Calculated properties

ScZrIn (space group P63/mmc) by MS1 -> volume 22.6 Å³ per atom
Na2Al2STeSe2 (space group C2) by GGA-PBEsol -> volume 26.4 Å³ per atom
Mg2Pb2SnS5 (space group R3m), +2.4% uniaxial deformation along [0001], cell otherwise fixed by HSE06 -> computed minimum direct band gap 1.383 eV, strain-induced change in total energy 4.425 meV atom⁻¹, axial stress under uniaxial loading (tensile positive) 2.600 GPa
In2TeS (space group R3m) by GGA-PBEsol -> density of electronic states g(E) within roughly 0.2 eV on either side of the Fermi level 0.228 states/eV per atom, average Fermi velocity 6.289 10⁵ m/s
LaYRuPd (space group F-43m) by HSE06 -> density of electronic states g(E) within roughly 0.2 eV on either side of the Fermi level 0.456 states/eV per atom, average Fermi velocity 4.883 10⁵ m/s
AlB2-type niobium diboride, +1.2% [11-20]/[0001] shear strain by MS-B86bl -> density of electronic states g(E) within roughly 0.2 eV on either side of the Fermi level 0.337 states/eV per atom, average Fermi velocity 8.382 10⁵ m/s, strain-induced change in total energy 0.983 meV atom⁻¹, σ_shear 2.806 GPa
Li2HgSiS2Se2 (space group Fmm2) by GGA-PBEsol (remark: doubtful) -> m_h* (harmonic average over directions) 0.970 m_0
Sn5Ge4Si (space group Imm2), pressure: 4 GPa by r²SCAN -> largest Sn–ligand distance in the first coordination shell 2.724 Å, volume strain ε_V -6.106 %